DFT results

Compound & System & Theory & Remark & out-of-plane induced polarization at 1 MV/cm (softer sense) [μC/cm²] & Energy density ∫E dP on charging to 1 MV/cm in the softer of the two out-of-plane directions [J/cm³] \\
\hline
perovskite SrTiO3 with 4 Ca for Sr in 8 formula units & one quasi-random cell, (001) film at -3% biaxial strain, space group P42mc, pseudocubic axes a ≤ b, single domain at 0 K and fixed strain & PBEsol & the same calculation in r2SCAN+rVV10 missed its lab check; the perovskite cell's tilts and polarity may come from its cation order; for one orientation of the dopants; the cell is polar, so this may be a frozen ferroelectric's response; r2SCAN+rVV10 missed a lab check of how strain shifts anatase's soft mode; omits the quantum motion that keeps real SrTiO3 non-polar & 2.36 & 1.20 \\